compound, space group, theory, result
Co2Mn, I4/mmm, r²SCAN, ε2^inter(0.5 eV) 49; ε2^inter(0.75 eV) 37; ε2^inter(1 eV) 27; ε2^inter(1.25 eV) 23; ε2^inter(1.5 eV) 21; ε2^inter(2 eV) 20
Al2CuIr2CrZr2, P-4m2, r²SCAN, ε2^inter(3 eV) 17; ε2^inter(5 eV) 13